First-principles data

Pr22ThOs7Tl4 (Cmc21, orthorhombic); r²SCAN; density ρ: 9.09 g cm⁻³; decomposition energy ΔE_d (compound minus competing phases): 20 meV/atom; electronic density of states at the Fermi level N(E_F): 0.86 per eV per atom
Y2Mn2Co15 (R-3m); r²SCAN; density ρ: 7.97 g cm⁻³; decomposition energy ΔE_d (compound minus competing phases): 2 meV/atom; cohesive energy E_c: 4.59 eV per atom; electronic density of states at the Fermi level N(E_F): 0.57 per eV per atom
Sc2B2N (R-3m); r²SCAN; density ρ: 3.94 g cm⁻³; decomposition energy ΔE_d (compound minus competing phases): 45 meV/atom; cohesive energy E_c: 6.41 eV per atom; electronic density of states at the Fermi level N(E_F): 0.24 per eV per atom
CaRuIr (Imma, orthorhombic); r²SCAN; density ρ: 10.32 g cm⁻³; decomposition energy ΔE_d (compound minus competing phases): 73 meV/atom; cohesive energy E_c: 5.40 eV per atom; electronic density of states at the Fermi level N(E_F): 0.77 per eV per atom
ordered Ta0.75Nb0.25Te2 (P-3m1, trigonal); r2SCAN+D4; density ρ: 8.26 g cm⁻³; decomposition energy ΔE_d (compound minus competing phases): 36 meV/atom; electronic density of states at the Fermi level N(E_F): 0.61 per eV per atom
Sc2CO (R-3m, rhombohedral); r²SCAN; density ρ: 4.09 g cm⁻³; decomposition energy ΔE_d (compound minus competing phases): 20 meV/atom; cohesive energy E_c: 6.74 eV per atom; electronic density of states at the Fermi level N(E_F): 0.02 per eV per atom
Ti4N3 (Pm-3m, cubic); r²SCAN; density ρ: 5.17 g cm⁻³; decomposition energy ΔE_d (compound minus competing phases): 109 meV/atom; cohesive energy E_c: 6.38 eV per atom; electronic density of states at the Fermi level N(E_F): 0.61 per eV per atom
HfAlB4 (P6/mmm, hexagonal); r²SCAN; density ρ: 7.48 g cm⁻³; decomposition energy ΔE_d (compound minus competing phases): 91 meV/atom; cohesive energy E_c: 6.26 eV per atom; electronic density of states at the Fermi level N(E_F): 0.21 per eV per atom